Computed values

cadmium aluminate [Imma], +3% biaxial strain in the (001) plane by PBEsol -> hole effective mass (harmonic mean over directions) 1.080 m_e, E_strain 13.95 meV/atom, average in-plane stress (tensile positive) 6.728 GPa
MgAl2GeN4 [I-42m] by PBEsol (remark: doubtful) -> hole effective mass (harmonic mean over directions) 0.705 m_e